We ran MS-B86bl on Vac_Al⁰ (12-fold site) in orthorhombic PtAl3 in Cmcm, orthorhombic (Al-rich limit, 32-atom supercell) (remark: doubtful: it includes the strain energy of another functional's geometry) and found that its formation energy is 1.7 eV.